Calculated properties

* BaSr2NiO4 (space group No. 15), at 5 GPa: r2SCAN lowest optical-branch frequency at the BZ center (negative for an imaginary mode) -232.5 cm-1
* Ni2CuIn (space group No. 123): vdW-DF3-opt2 C13 132.9 GPa, C33 204.5 GPa, C44 97.09 GPa, isotropically averaged Drude plasma energy 4.429 eV, bare in-plane plasma frequency ωp,ab 3.844 eV, Drude plasma frequency for light polarized along c 5.412 eV